First-principles data

SiGe [P21]
functional: HSE06
remark: doubtful: it includes the strain energy of another functional's geometry
energy of mixing from Ge and Si in the P43212 structure: 28.79 meV/atom